DFT results

Calculations on the Nb-W-Ta compound NbW5Ta2 [I4/mmm, #139] (same cell size and shape as NbW5Mo2) with DFT-PBEsol yield a D(E) averaged from about 0.2 eV below to about 0.2 eV above E_F of 0.447 states/eV per atom.

Calculations on the Sc-Zr-In compound ScZrIn [I4mm, #107] with DFT-r2SCAN yield a lowest q = 0 optical phonon frequency ν_opt (minus sign if imaginary) of 128.3 cm-1.

Calculations on the Rb-Mg-Bi compound RbMgBi [P4/nmm, #129] ((110) in-plane biaxial strain of -1.5%) with PET-OMat-S (machine-learned potential) yield a mean atomic volume of 36.4 Å3/atom.

Calculations on Ca2MgS3 (calcium magnesium sulfide) [P-3m1, #164] with DFT-PBEsol yield a harmonic average of the effective mass of holes over crystal directions of 0.499 m_0, a G_VRH of 42.46 GPa, an E_VRH of 105.1 GPa, a C11 of 119.1 GPa and a C12 of 38.65 GPa.